Within GAM, a Sn₂Pb₃S₃Se₂(110) slab [I4mm] (5.9 Å film) is found to have an electron affinity of 2.7 eV.

The point defect Sn_{Ta} (3-fold site) in Ta₄Ba₅O₁₅ [P3̄m1] (1 in 4) was studied in PBEsol+SOC, where its net spin moment of the cell equals 1.001 μB, its largest spin moment on one atom equals 0.277 μB and its largest orbital moment on one atom, in size equals 0.006 μB.

HfCrCN [P3m1] was studied in DFT (r2SCAN), where its density of states within about 0.4 eV of the Fermi level equals 0.217 states/eV per atom, its spin polarisation near the Fermi level equals 51.45 % and its largest spin moment on one atom equals 2.577 μB.

Within vdW-DF3-opt1, MgHf2In3 [P4/mmm] is found to have a density of states within about 0.2 eV of the Fermi level of 0.485 states/eV per atom.

Within hybrid DFT (HSE06), a neutral Li-on-Nb antisite in Li5NbO5 [C2/c] (44-atom cell) is found to have a mean outward shift of the defect site's first shell of neighbours of -0.032 Å and a largest shift of a host atom of 0.621 Å.

The point defect Mg_{Nb} in 1T-niobium disulfide (11.1% Mg) was studied in HSE03, where its density of states within about 0.4 eV of the Fermi level equals 0.370 states/eV per atom.

Within MVS, an atomically thin sheet of Bi₄Sb₂SeTe₈ is found to have a theoretical widest gap near the Fermi level of 1.452 eV and a theoretical gap between filled and empty levels of 1.452 eV.

a Cu₃Ag₂(100) slab [P4/mmm] (9.8 Å film) was studied in DFT (r2SCAN), where its surface energy equals 1.4 J/m2.

Within DFT (PBEsol), the point defect Na_{Cd} (site 2 of 2) in Cd₃Pb₄SeTe₆ [P1̄] (1 in 6) is found to have a substitution energy of -0.6 eV.

Within DFT (PBEsol), a neutral O vacancy (site 1 of 3) in CaRuBi2O8 [P2/m] (24-atom cell) is found to have a mean outward shift of the defect site's first shell of neighbours of 0.132 Å and a largest shift of a host atom of 0.914 Å.

Within DFT (PBEsol), In₂Cd₂O₅ [R3m] is found to have a volume of 15 Å³/atom.

Within optB86b-vdW, Ni substituting for Pt (next to 4 Mo and 8 Pt) in MoPt3 [Pmmm] (16.7% Ni) is found to have a density of states within about 0.4 eV of the Fermi level of 0.870 states/eV per atom.

Within DFT (PBEsol), the neutral point defect As_{Sb} in In₄As₃Sb [I4̄2m] (32-atom cell, from the pure elements) is found to have a formation energy of -0.3 eV.

The (11-20) surface of MgCd2STe2 [P3m1] (6.6 Å film) was studied in HSEsol, where its theoretical band gap equals 2.6 eV.

Within hybrid DFT (HSE06), a FeCuCa₂O₃S(100) slab [P4/nmm] (7.5 Å film) is found to have a largest spin moment on one atom of 4.009 μB.

The point defect Ni_{Au} (next to 1 Au, 4 Bi, 4 Cu and 1 Sn) in BiSnCu₂Au₂ [I4mm] (1 in 10) was studied in hybrid DFT (HSE06), where its density of states within about 0.4 eV of the Fermi level equals 0.284 states/eV per atom.